First-principles data

In the lab, Li3InO3 (P-3c1) shows a density of 4.4 g/cm³ (single crystal, X-ray density, X-ray diffraction). Within r2SCAN+rVV10, Li3InO3 (space group P-31m) is found to have a crystallographic density D_x of 4.39 g/cm³, a ΔE vs. competing phases of 72 meV atom⁻¹ and a cohesive energy E_c of 4.22 eV/atom.
Within r²SCAN, tetragonal YbCu2Ge2 (space group No. 139) is found to have a ρ_el-ph (T = 300 K, lowest-resistivity direction) of 7.85 μΩ cm, a ratio of the resistivity along the least conductive direction to that along the most conductive of 1.47, a phonon-limited resistivity at 77 K from the Ziman formula (r2SCAN) of 1.78 μΩ cm, a phonon-limited temperature coefficient of resistivity α (r2SCAN, 300 K) of 0.356 % per K, a Drude mean free time of electrons at 300 K from the r2SCAN functional of 20.3 fs and a plasma energy ħω_p (r2SCAN) of 4.91 eV.
rhombohedral CdSnO3 was studied in DD-RSH-CAM with spin-orbit coupling, where its computed energy by which the lowest direct gap exceeds the band gap with the DD-RSH-CAM functional equals 0.05 eV.
rhombohedral Pb2TmSbO6 (space group No. 148) was studied in r²SCAN (remark: without LO-TO splitting), where its highest Γ-point phonon frequency equals 751 cm⁻¹.
Within r²SCAN, rhombohedral BiSc(BO3)2 (space group No. 148) is found to have a crystallographic density D_x of 5.41 g/cm³, a ΔE vs. competing phases of -4 meV atom⁻¹ and a cohesive energy E_c of 6.21 eV/atom.
monoclinic LaBiSb2O8 (space group No. 5) was studied in r2SCAN, of the electrons alone, at long wavelengths, where its optical refractive index equals 2.123 and its birefringence magnitude equals 0.068.
tetragonal KCoO2 (space group No. 122) was studied in r2SCAN+U, where its maximum atomic magnetic moment μ_max equals 2.74 μB, its volume magnetization μ_0M equals 0.00 T and its magnetic energy difference ΔE = E_other − E_FM (lowest-energy other order) equals -305 meV per magnetic atom.
Within DD-r2SCANH with spin-orbit coupling, orthorhombic LaLuSe3 (space group No. 63) is found to have a computed band gap of 1.34 eV.
orthorhombic Li3PdO2F (space group No. 47) was studied in r²SCAN, where its crystallographic density D_x equals 4.38 g/cm³, its ΔE vs. competing phases equals 23 meV atom⁻¹ and its cohesive energy E_c equals 4.15 eV/atom.
rhombohedral K2TaSbO6 (space group No. 146) was studied in HSE06, where its computed band gap equals 4.43 eV.
rhombohedral Hg2Cd(TeO3)2 (space group No. 146) was studied in r²SCAN, where its total magnetic moment per atom equals 0.00 μB/atom.
Within r²SCAN, orthorhombic Na2Ba2O (space group No. 72) is found to have a ΔE_f of -1.14 eV/atom.
triclinic SrS4O13 (space group No. 1) was studied in r²SCAN, where its crystallographic density D_x equals 2.42 g/cm³, its ΔE vs. competing phases equals 28 meV atom⁻¹ and its cohesive energy E_c equals 4.38 eV/atom.
Within GGA-PBEsol, rhombohedral Th2PPo (space group No. 166) is found to have an average volume per atom of 28.3 Å³/atom.
Within r²SCAN, rhombohedral TlTiS2 (space group No. 166) is found to have a crystallographic density D_x of 6.10 g/cm³, a ΔE vs. competing phases of 20 meV atom⁻¹, a cohesive energy E_c of 4.36 eV/atom and a Fermi-level density of states of 0.59 per eV per atom.
tetragonal CsTlBr2F2 (space group No. 123) was studied in r²SCAN, where its average volume per atom equals 29.8 Å³/atom.